Calculated properties

HISS gives the N<sub>i</sub> defect in beta-Si<sub>3</sub>N<sub>4</sub> (P6<sub>3</sub>/m) (total magnetic moment 1 μB for q = -2 and 0 μB for q = -3, metastable configuration at q = -3) (remark: one charge is never the lowest (negative U); such barriers missed their lab check, and real ones can be far lower) a classical electron capture barrier at charge -2 from the configuration coordinate diagram of 0.04 eV, a Marcus barrier for electron capture in charge state -2 of 0.06 eV and a Marcus activation energy for hole capture by the defect in charge state -3 of 1.68 eV.
B2GP-PLYP-D3(BJ)//ωB97X-D3(BJ) predicts that the electron-induced heterolytic cleavage SiF<sub>2</sub>(NiPr<sub>2</sub>) → SiF(NiPr<sub>2</sub>)⁺ + F⁻ in the gas phase (remark: not checked against measurements) has a thermochemical threshold E<sub>th</sub>(0 K) of 9.48 eV.
PBE0-D3(BJ)//ωB97X-D3(BJ) predicts that the electron-induced heterolytic cleavage SiCl<sub>3</sub>I → SiCl<sub>2</sub>I⁺ + Cl⁻ in the gas phase (remark: not checked against measurements) has a thermochemical threshold E<sub>th</sub>(0 K) of 8.59 eV.
PBEsol on r2SCAN geometries predicts that an extra Ga atom in porous OSG (SiCOH) with CH3:Si = 2:3 (q = +2, midgap Fermi level, mean over the most stable site in each supercell) (remark: not checked against measurements; the glass is a bond-switching model) has an E<sub>sol</sub> vs. bulk Ga of 4.95 eV and a solution energy (atomic Ga reference) of 1.89 eV.
HSE06 on r2SCAN geometries predicts that an O atom (bonded to 2 In and 1 Ga; 2.86 Å from the defect) at an O vacancy (charge +2; the missing O was bonded to 1 In, 1 Ga and 1 Zn; nearest metals Zn at 2.1 Å, Ga at 2.7 Å, In at 2.9 Å, Zn at 3.4 Å and Ga at 3.5 Å) in a-InGaZnO (In:Ga:Zn = 1:2:1) (remark: such values missed their lab check; a learned potential made the glass; includes a lasting rearrangement of the glass) has a ¹⁷O NMR quadrupolar coupling parameter C_Q of 5.55 MHz.
scalar-relativistic CCSD(T) gives the Be–Rb pair (neutral atoms, isolated) (lowest-energy state found, zero impact parameter, as a function of c.m. collision energy) (remark: not checked against measurements) a turning-point distance for a collision energy of 1000 eV of 0.3398 Å and a turning-point distance for a collision energy of 3000 eV of 0.1984 Å.
r2SCAN+rVV10 gives a top Hf atom (originally bonded to already come out onto the surface, 6.3 Å from its site, and has 6 F) carrying 1 CH3COO (the surface has 1 F fewer) on fluorine-terminated m-HfO<sub>2</sub>(-111) with a F surface density of 18.3 nm⁻² (surface: rebuilt, cell area: 1.31 nm²) (remark: a state may be metastable; the surface has many rebuilt forms, and lower ones may exist; the surface is metastable, as it has a lower form) a Hf Bader charge of 2.86 e, a total Bader charge on the ligands of -0.63 e, an outward displacement of the Hf atom of -0.56 Å, a shortest hafnium–surface bond length of 2.13 Å and a CN of Hf to the surface (remaining bonds, excluding ligands) of 3.
r2SCAN gives an extra Ru atom in amorphous TiO2 (charge 0, mean over cells) (remark: a learned potential made the glass) a Bader charge of Ru in the initial state of the migration of 0.66 e, a total spin moment at the initial state (IS) of the hop of 0 μ_B, a nearest-neighbour distance of Ru in the initial state of migration of 1.99 Å and a glass strain energy at the initial minimum of the migration path of 1.29 eV.
r2SCAN+rVV10 predicts that a surface Si atom (bonded to 4 Ni and Si, and to Cl of the adsorbate; 0.1 Å above the adsorbate-free surface's top heavy atom) beside reacted MoOCl4 (split into Cl3MoO (on Ni and Si) and Cl (on Si)) on bare (010) surface of NiSi (space group Pnma, b < a and b < c) (areal coverage of 0.89 per square nanometer) (remark: the thin slab distorts; the surface is metastable, as it has a lower form; other products may be lower) has a distance from Si to its nearest bonded Ni neighbour of 2.26 Å, a longest Si–Ni bond length of 2.44 Å, a length of the Si–Si bond of 2.54 Å and an interatomic distance of the Si-Cl bond (substrate to adsorbate) of 2.08 Å.
PBEsol gives Ruddlesden-Popper Sr3Ti2O7 ((001) film clamped to the lattice of SrRuO3, space group I4/mmm, the ideal Ruddlesden-Popper cell's axes a ≤ b, single domain at 0 K and fixed strain) (remark: the same calculation in r2SCAN+rVV10 missed its lab check) a mean static relative permittivity of 220, an out-of-plane static κ of 28.5, an ε<sub>s</sub> along a of 316, an ε<sub>b</sub>(0) of 316 and a total (ionic + electronic) dielectric constant in the c direction of 28.5.
rev-vdW-DF2 gives the reaction Ru(CH2CHCHCH2)(PhEt)* → Ru(CH2CHCHCH2)* + PhEt* on Ru(0001) precovered with 7.5 H per nm² (1.59 nm² cell, PhEt: ethylbenzene) (remark: this method missed its lab check on clean surfaces' barriers; the barrier may be far too high, as the path may not begin at the reactant's lowest pose) an activation energy (E<sub>a</sub>) relative to the adsorbed reactant state of 0.40 eV, an E<sub>TS</sub> − E(gas-phase reactant) of -2.74 eV and an E<sub>TS</sub>(covered) − E<sub>TS</sub>(clean), both relative to the gas phase of 0.53 eV.
ωB97M-V//PBE0-D3(BJ) gives the gas-phase reaction Al(CH3CH(CH2)CH3)2(CH3) → Al(CH3CH(CH2)CH3)(CH3)2 + CH3CHCH2 (remark: this method missed its lab check on main-group barriers) a ΔH‡ at 298 K for one step of 149.3 kJ mol⁻¹.
ωB97M-V/SMD//B3LYP-D4 predicts that the second transition state in the aqueous cleavage of the Si-O bond of Si(OH)2(O⁻)-OSiH3 (a cluster model of SiO2 in an alkali) by F⁻ (3 further explicit waters, etchant at 1 mol/L, associative path; at this point: Si-O breaks) (remark: continuum solvation is poor at so high a charge) has a Si–O(leaving group) Wiberg bond index of 0.24, an IAO charge on the central Si atom of 1.87 e and a net atomic charge of the leaving O from IAO population analysis of -1.05 e.
HSE06 (partly with r2SCAN force constants) + T-matrix and Boltzmann transport gives the O vacancy in sapphire (Al<sub>2</sub>O<sub>3</sub>) (BTE-RTA, T = 300 K, q = +2, n<sub>def</sub> = 1e20 cm⁻³, carrier-phonon scattering not included) (remark: the same calculation in r2SCAN missed its lab check on dopants that give free carriers; the defect's scattering is probably a little low; a lower structure may have been missed; this charge state may not be the stable one) a frequency below which phonons contribute 50% of κ<sub>L</sub> of 4.4 THz and a phonon mean free path at 50% cumulative thermal conductivity of 57 nm.
TASK on r2SCAN geometries gives InAs (F-43m) with Ge replacing 1.56% of the In atoms (2.8×10²⁰ cm⁻³) (periodic doping, neutral charge state, lattice vectors held at pristine r2SCAN+rVV10 values, SOC off) (remark: not checked against measurements) a conduction band edge shift ΔE<sub>c</sub> on doping (lowest split level) of -0.125 eV, an unfolding weight of the lowest-energy CBM sublevel of 90 %, an energy of the second-lowest split conduction-band-edge level in the doped crystal relative to the undoped edge of 0.658 eV and a Bloch spectral weight of the next-to-lowest level of the split CB edge of 9 %.
ωB97X-D3(BJ) gives the reactant complex (RC) for Al(CH<sub>3</sub>)<sub>3</sub> + Si(OH)(OSiH<sub>3</sub>)<sub>3</sub> → Al(CH<sub>3</sub>)<sub>2</sub>(OH) + Si(CH<sub>3</sub>)(OSiH<sub>3</sub>)<sub>3</sub> in the gas phase (singlet; second reactant: a molecular model of a lone silanol; surface modeled: silica) an Al–C separation for the bond that undergoes scission in the reaction of 1.97 Å, a MBO of the Al–C bond that breaks in the reaction of 1.01, a Si–O separation for the bond that undergoes scission in the reaction of 1.67 Å, a MBO of the Si–O bond that breaks in the reaction of 1.08, a d(Al–O) for the bond formed by the reaction of 2.02 Å and an Al–O Mayer BO (bond made in the reaction) of 0.40.
ωB97M-V//ωB97X-D3(BJ) gives gaseous V(OH)3⁻ (anion of: trihydroxovanadium) a lowest-energy spin multiplicity of 4.
CCSD(T)//ωB97X-D3(BJ) gives the gas-phase dissociative electron attachment e⁻ + SiH3(OSiMe3) → SiH3⁻ + OSiMe3 (remark: not checked against measurements) a thermochemical threshold E<sub>th</sub>(0 K) of 4.19 eV.
r2SCAN+rVV10 predicts that antiparallel bilayer PtSe<sub>2</sub> sliding from AbC AcB to AbC BaC stacking (compressed along the stacking direction at 2 GPa, stacking written bottom first, anions in caps) (remark: not checked against measurements) has a shear domain wall energy (Frenkel-Kontorova model) of 1.179 eV/nm, an E<sub>DW</sub> (tensile wall, FK model) of 1.965 eV/nm and a tensile domain-wall width w from the Frenkel-Kontorova (FK) model of 3.92 nm.
ωB97X-D3(BJ) predicts that the reactant-complex minimum on the gas-phase potential energy surface for the oxidative addition Ru(CO)<sub>3</sub> + SiH<sub>2</sub>Cl<sub>2</sub> → Ru(SiH<sub>2</sub>Cl)Cl(CO)<sub>3</sub> (S = 0) has a S − S(separated reactants) at 298 K and 1 bar of -157.8 J/(mol K) and a Hirshfeld partial charge summed over the first reactant's atoms of -0.19 e.
ωB97M-V/C-PCM//B3LYP-D4 with no outer waters and a literature proton hydration energy gives the protolytic equilibrium [PbF<sub>2</sub>(H<sub>2</sub>O)] ⇌ [PbF<sub>2</sub>(OH)]⁻ + H⁺ in aqueous medium (remark: the same calculation in ωB97M-V/SMD missed its lab check) a pK_a at 25 °C of 7.6.
LAK predicts that the gallium niobium sulfide GaNb<sub>4</sub>S<sub>8</sub> (F-43m) (r2SCAN-optimized geometry) has a ballistic conductance per unit area across the (001) plane of 0.179 ×10¹⁵ S/m², a ballistic conductance per unit area across the (110) plane of 0.166 ×10¹⁵ S/m² and a ballistic conductance per unit area across the (111) plane of 0.162 ×10¹⁵ S/m².
rev-vdW-DF2//r2SCAN+rVV10 predicts that the reaction N-AlMe2* + N → N-AlMe(CH2)* + NH (hydrogen abstraction by a radical; following N-H* + AlMe3 → N-AlMe2* + CH4; the grafted Al is bonded to one N and one NH2 of the surface) on AlN(10-10) terminated by Al–NH<sub>2</sub> and N–H groups (one per surface Al and N, respectively) (simulation box cross-sectional area: 0.93 nm2) (remark: not checked against measurements; no other adsorption site was searched) has a ΔE<sub>ads</sub> of the pre-reaction complex (negative when bound) of -0.12 eV.
RPBE on rescaled r2SCAN geometries gives a freestanding nanowire (growth direction [001], diameter 0.78 nm) of TiAl intermetallic (P4/mmm) (indices of the four-atom cell, 12 atoms per repeat, as Al6Ti6, 300 K, current along the wire) (remark: not checked against measurements; very sensitive to the Fermi level) a ballistic conductance at E − E<sub>F</sub> = -0.2 eV of 4.85 G₀, a ballistic conductance at E − E<sub>F</sub> = -0.1 eV of 3.46 G₀, a ballistic conductance at E − E<sub>F</sub> = +0.1 eV of 3.44 G₀ and a ballistic conductance at E − E<sub>F</sub> = +0.2 eV of 5.53 G₀.
r2SCAN + Landauer transport gives an asymmetric 47° GB with boundary planes (-3 7 -6) and (-3 1 -6) in MoSi<sub>2</sub> with the C11b structure (remark: this method missed its lab check on pure metals' clean boundaries; a lower structure may exist; sensitive to the cell, as the crystal has few channels) an areal resistance of 32.3 fΩ m², an average probability that an electron coming from the (-3 7 -6) grain is reflected of 79.7 %, an average probability that an electron coming from the (-3 1 -6) grain is reflected of 81.4 % and a Landauer conductance divided by cross-sectional area of 0.02495 ×10¹⁵ S/m².
binary-encounter-Bethe (BEB) theory on Hartree-Fock orbitals with an ωB97M-V threshold predicts that gaseous Be(OH) (name: hydroxoberyllium) (remark: not checked against measurements) has a total electron-impact ionization cross section at 70 eV of 3.82 Å², a total electron-impact ionization cross section at 100 eV of 3.69 Å², a total electron-impact ionization cross section at 200 eV of 2.95 Å², a total electron-impact ionization cross section at 500 eV of 1.76 Å² and a total electron-impact ionization cross section at 1000 eV of 1.08 Å².
PBEsol gives (Ga, Ta) co-doped rutile TiO<sub>2</sub> with 2 Ga and 2 Ta on Ti sites in 8 formula units (clamped single-domain crystal at 0 K, lowest-energy atomic arrangement found, optimized at zero stress, space group Cm, referred to ideal rutile axes a ≤ b) (remark: the same calculation in r2SCAN+rVV10 missed its lab check; functionals disagree on whether it's polar; seems to include a switch that may be irreversible; the cell is polar, so this may be a frozen ferroelectric's response; undoped rutile TiO2 comes out much too soft) a dielectric constant along b between fields of ±1 MV/cm of 142, a field-induced polarization at 1 MV/cm along the b axis, for the stiffer field polarity of 10.64 μC/cm², a charged energy density for a b-axis field of 1 MV/cm with the dielectrically stiffer polarity of 4.41 J/cm³, an induced polarization along b at 1 MV/cm for the field polarity with the larger response of 14.28 μC/cm² and a W<sub>st</sub> (1 MV/cm, E ∥ b, softer sense) of 4.55 J/cm³.
r2SCAN gives a Ga atom (bonded to 4 O; 3.97 Å from the defect) at an O vacancy holding one H (charge +1; as H on metal; the missing O was bonded to 2 In, 1 Ga and 1 Zn; nearest metals In at 2.1 Å, Zn at 2.2 Å, In at 2.2 Å, Ga at 2.5 Å and Zn at 3.0 Å) in a-InGaZnO (In:Ga:Zn = 2:1:1) (remark: not checked against measurements; a learned potential made the glass; without the cell's charged background, about 0.2 eV higher per unit of positive charge; with the core hole its sign may differ) a Ga 1s binding energy shift without final-state effects, relative to the Ga average in the defect-free film of 0.18 eV and an initial-state chemical shift of the Ga 1s XPS binding energy from the same atom's defect-free value of -0.03 eV.
ωB97M-V/C-PCM//B3LYP-D4 predicts that the aqueous cleavage of the Si-H bond of Si(OSiH3)(SiH3)(OH)-H (a cluster model of silicon with oxygen) by water (alt. to lowest path found, associative mechanism, pure H₂O, 3 additional explicit H₂O) (remark: this method missed its lab check) has an overall free-energy barrier ΔG‡ (25 °C, largest climb from the reactants or any earlier minimum) of 107.4 kJ mol⁻¹.
ωB97X-D3(BJ) gives gaseous BF(OH)2⁺ (doublet, cation of: fluorodihydroxyborane) a charge on the B atom from Hirshfeld population analysis (HPA) of 0.52 e, a charge on the F atom from Hirshfeld population analysis (HPA) of -0.05 e, a net Hirshfeld charge per coordinated OH group of 0.27 e, an integrated spin density on the B atom (Hirshfeld partitioning) of 0.01, an integrated spin density on the F atom (Hirshfeld partitioning) of 0.00 and a ρ<sub>spin</sub> per OH ligand (Hirshfeld) of 0.51.
RPBE//rev-vdW-DF2 predicts that CH<sub>2</sub>C(O)CHCCH(ads) → CH<sub>2</sub>CCHCCH(ads) + O(ads) on IrAl(110) with mixed Al/Ir termination has an activation energy (E<sub>a</sub>) relative to the adsorbed reactant state of 1.47 eV.
PBEsol gives interstitial C at the coincidence interface of IrAl(110) with Ta-terminated WC-type TaN(0001) (one solute atom per 1.14 nm², matched at 9:16 surface cells, rotated by 5.9°, TaN strained by -0.4% and -4.2%) (remark: the same calculation in r2SCAN missed its lab check; an idealized interface, with no sites tried inside the TaN; the conductor would break within itself first) a solute-induced change in the work of separation per solute atom in the Rice-Wang model, solute on the IrAl side after fracture (negative = embrittling) of 0.80 eV.